[DFT-LDA] Nb3TiC2Sn2 (space group P3m1): density of states within about 0.2 eV of the Fermi energy = 0.517 states/eV per atom
[SevenNet-0 (machine-learned potential)] Zr2RuNiBi2 (space group I-42d): C44 = 14.94 GPa, ν (Hill average) = 0.415, longitudinal sound velocity vl (polycrystalline) = 3.817 km s⁻¹, S-wave velocity of the polycrystalline material = 1.451 km s⁻¹, θD from the mean sound velocity = 175.6 K
[HSE06 hybrid DFT] NiVO4 (space group P2/c), at 3 GPa: max. atomic spin moment ms = 0.929 μ_B
[SevenNet-0 (machine-learned potential)] Ir5Ru7 (space group P3m1): E_f = 0.0 eV/atom
[r2SCAN meta-GGA] BeZn3TeS3 (space group R3m): median energy of optical excitations = 6.337 eV
[DFT (PBEsol)] CsLiZnTe2 (space group I-4m2): static k value = 11
[r2SCAN+rVV10] A15 V3Pd: E_f = -0.1 eV/atom
[DFT (PBEsol)] NbGeO4 (space group Cmmm), +1% biaxial strain in the (001) plane: cell volume per atom = 11 Å3/atom